## cubic HgBi₃ (space group Pm3̄m)
LDA results
remark: doubtful
⟨vF⟩: 5.854 10⁵ m/s

## tetragonal ZnFeO₂ (space group P4/mmm)
PBEsol results
remark: without LO-TO splitting
ω_max(Γ): 369 cm⁻¹